Simulation summary

ZnHgCd4S6 (Cm, #8), at 4 GPa
functional: DFT (LDA)
theoretical direct band gap: 0.624 eV